We ran r2SCAN+SOC on VIr (space group Cmcm, No. 63) and found that its density of electronic states g(E) within roughly 0.2 eV on either side of the Fermi level is 0.558 states/eV per atom.
When AuInSn (space group F4̄3m, No. 216) is calculated with r2SCAN, the C44 is 16.27 GPa, the νH is 0.393, the polycrystalline P-wave velocity is 3.129 km/s, the polycrystalline transverse sound velocity is 1.315 km/s and the elastic Debye temperature θD is 152.6 K.